First-principles data

According to PBEsol, orthorhombic BiAuF4 in Cmmm has a lowest optical-branch frequency at the BZ center (negative for an imaginary mode) of -240.5 cm^-1.